{"formula": "Pd₂Cu₂H", "sg": "P4/mmm", "xc": "r2SCAN meta-GGA", "remark": "with most of the surface rearranged", "area fraction of {001} facets in the Wulff shape [%]": 0.4}
{"formula": "InSn₂Sb", "sg": "I4̄2d", "xc": "r²SCAN+rVV10", "area fraction of {001} facets in the Wulff shape [%]": 3.6}
{"formula": "ordered ZnSn₀.₅Si₀.₅As₂", "sg": "I4̄", "xc": "r²SCAN+rVV10", "area fraction of {001} facets in the Wulff shape [%]": 0.0}
{"formula": "CuCd₂BSe₄", "sg": "I4̄2m", "xc": "r²SCAN+rVV10", "area fraction of {001} facets in the Wulff shape [%]": 0.0}